Computed values

Within r2SCAN + transition-state theory, H interstitial defect in a low-density amorphous InGaZnO4 network (4.75 g cm⁻³) (mean over samples) (remark: a learned potential made the glass; the activation energy is too high, to judge by measurements) is found to have a common logarithm of the defect's effective diffusion coefficient in cm² s⁻¹, 100 °C, E_F = E_C, trapping at charge -1 included of -19.6, a common logarithm of the defect's effective diffusion coefficient in cm² s⁻¹, 200 °C, E_F = E_C, trapping at charge -1 included of -15.8, a common logarithm of the defect's effective diffusion coefficient in cm² s⁻¹, 300 °C, E_F = E_C, trapping at charge -1 included of -13.4 and a common logarithm of the defect's effective diffusion coefficient in cm² s⁻¹, 400 °C, E_F = E_C, trapping at charge -1 included of -11.6.